DFT results

PBE+D3(BJ) run on indium gallium arsenide (In2GaAs3) (I-4m2), (100) surface plane, film thickness 4.2 Å finished: calculated direct band gap = 1.147 eV
LDA run on RbBr (rubidium bromide) (P4/mmm), Se at the Br position, 25% Se-doped, under +1% (001) epitaxial strain finished: a = 4.007 Å, unit-cell edge length c = 3.930 Å, mean dopant-site bond length (CN = 8) = 3.448 Å, volume change per atom = -0.616 %
EAM (force field) run on intermetallic Ni2CuAg3 (Amm2) finished: polycrystalline transverse sound velocity = 1.909 km/s, Debye temperature derived from elastic moduli = 261.5 K
HSE run on YLa2H6F3 (R-3m) finished: calculated energy gap = 3.01 eV